Calculated properties

Task: estimate the DD-PBE0 on HSE06 geometries result for a defect pair of interstitial fluorine and substitutional vanadium on the silicon site in 4H-SiC (4H polytype, charge +1, spin 1/2, on the quasi-cubic site of Si, about C1 symmetry, nucleus: C with 3 Si at 1.85 to 1.87 Å and 1 V at 1.96 Å, 1.96 Å from the atom with the most spin).
Answer: carbon-13 contact hyperfine coupling -11.7 MHz, axial component b of the carbon-13 hyperfine tensor (A∥ = a + 2b) 2.00 MHz and ∫(ρ↑ − ρ↓) dV over the atom's Voronoi cell -0.005 electrons